Computed values

According to r2SCAN, monoclinic Mn2Fe5Pt3 in P2/m has a magnetization M of 2.2 μB per atom.
At the r2SCAN level, tetragonal LaRuPb in P4/nmm (on the lattice of LaRuGe) shows an average nearest-neighbor distance of 2.806 Å and an avg. NN distance at the Pb site (4 neighbors) of 2.681 Å.
At the HLE17 level, monoclinic Mg2SnCdS4 in C2/m shows an electron effective mass of 0.38 m_0.
According to rVV10, orthorhombic TiBrI2 in Ama2 (remark: doubtful) has a volume of 33 Å3/atom.
At the rev-vdW-DF2 level, rhombohedral Sb4SSeTe4 in R3m shows a formation enthalpy of -0.2 eV/atom.
According to TPSS, D022 VAl3 in I4/mmm (+1% biaxial strain in the (110) plane) has a DOS near E_F (about ±0.2 eV) of 0.242 states/eV per atom, an average Fermi velocity of 1.981 10⁵ m/s, an energy relative to the unstrained structure of 2.850 meV atom⁻¹ and a mean in-plane stress (negative in compression) of 3.219 GPa.
At the PBEsol level, tetragonal Ag2MgSiO4 in I-4 (at 6 GPa) shows a volume of 12 Å3/atom.
At the PBEsol level, BaCaTaNbO6 in F-43m shows a DOS near E_F (about ±0.2 eV) of 0.254 states/eV per atom.